compound	functional	minimum CB to CB+1 separation ΔE_min around the CBM [eV]	effective electron mass mn* in the direction of lowest mass [m0]	heaviest principal electron mass [m0]	energy of the lowest opposite-spin conduction state above the conduction band minimum [eV]	splitting between the lowest and next conduction bands at the conduction band minimum [eV]	closest approach in energy of the top valence band to the next lower band around the VBM [eV]
2H-barium nickelate	r2SCAN+U+rVV10	0.00	1.19	3.09	0.00	0.28	0.00